Within PET-OMat-S (machine-learned potential), Y3Ni2Ag (P4/mmm) is found to have an atomic volume of 21 Å³ per atom.